Calculated properties

Crystal	Symmetry	Theory	Result
rhombohedral Ca$_{5}$Mg$_{2}$	R$\bar{3}$m, rhombohedral	DFT (r2SCAN)	interband ε2 (0.5 eV) 83; interband ε2 (0.75 eV) 40; interband ε2 (1 eV) 18; interband ε2 (1.25 eV) 9.4; interband ε2 (1.5 eV) 7.7; interband ε2 (2 eV) 4.6
trigonal Hg$_{3}$MnO$_{2}$F$_{6}$	P$\bar{3}$m1, trigonal	r2SCAN+U+rVV10	mean Bader charge (Hg) 1.18 e; mean Bader charge (Mn) 2.27 e; mean Bader charge (O) -0.90 e; mean Bader charge (F) -0.67 e
triclinic strontium diselenite (SrSe$_{2}$O$_{5}$)	P$\bar{1}$, triclinic	hybrid DFT (HSE06)	calculated band gap 4.7 eV
triclinic C$_{10}$H$_{19}$N$_{2}$O$_{5}$P	P$\bar{1}$, triclinic	r2SCAN with spin–orbit coupling	valence spin splitting 0.00 meV; valence spin splitting coefficient α 0.00 eV Å; conduction spin splitting 0.00 meV; conduction spin splitting coefficient α 0.00 eV Å
cubic Sr$_{2}$ScVO$_{6}$	Fm$\bar{3}$m, cubic	r2SCAN with spin–orbit coupling	valence split off energy 0.018 eV; valence spin splitting 0.00 meV; valence spin splitting coefficient α 0.00 eV Å; conduction spin splitting 0.00 meV; conduction spin splitting coefficient α 0.00 eV Å
orthorhombic La$_{3}$GaN	Imma, orthorhombic	r2SCAN+rVV10	mean Bader basin volume (La) 24.9 Å³; mean Bader basin volume (Ga) 39.1 Å³; mean Bader basin volume (N) 14.4 Å³
rhombohedral Sr$_{2}$Au$_{15}$Sb$_{2}$	R$\bar{3}$m, rhombohedral	DFT (r2SCAN)	reflectance (450 nm) 54 %; reflectance (550 nm) 60 %; reflectance (633 nm) 65 %; reflectance (650 nm) 66 %
orthorhombic BaPdBi$_{2}$	Cmmm, orthorhombic	r2SCAN+rVV10	electrons per atom (filled shells, Ba 5p) 6.0; band centre from the Fermi level (filled shells, Ba 5p) -14.28 eV; electrons per atom (filled shells, Pd 4d) 9.4; band centre from the Fermi level (filled shells, Pd 4d) -3.40 eV; electrons per atom (filled shells, Bi 6s) 1.8; band centre from the Fermi level (filled shells, Bi 6s) -11.25 eV
monoclinic Ca$_{2}$Rh$_{2}$B	C2/c, monoclinic	DFT (r2SCAN)	states at the Fermi level 0.30 per eV per atom
monoclinic C$_{10}$H$_{12}$Br$_{2}$O$_{4}$	P2$_{1}$/c, monoclinic	r2SCAN+rVV10	hole mass (along b) 11 m_e; hole mass (along c) 20 m_e
trigonal SrMnSbO$_{6}$	P312, trigonal	r2SCAN+U	mean Bader basin volume (Sr) 17.7 Å³; mean Bader basin volume (Mn) 6.5 Å³; mean Bader basin volume (Sb) 9.0 Å³; mean Bader basin volume (O) 15.0 Å³
CsTlMnCl4	P21/m	r2SCAN+U+rVV10	band centre from the valence band top (filled shells, Mn 3d) -2.48 eV; electrons per atom (filled shells, Cl 3p) 5.6; band centre from the valence band top (filled shells, Cl 3p) -1.94 eV